First-principles data

r²SCAN+rVV10 predicts that the band of the bend of OH bonded to Si (mixed with the motion of the slab's own bonds; the lower in wavenumber of 2 such; one mode per cell) at the reacting site after the step O-HfCl3* + MeNH2 → O-HfCl2(NHMe)* + HCl (earlier: HfCl4 binds at O-H and loses Cl as HCl) on low-cristobalite SiO₂(101) (single-silanol coverage: 4.9 nm⁻²) (1.6 nm² cell) (remark: the product may have lower forms; less sure, as it couples to atoms that were held) has a share of the named motion in the band of 71 %.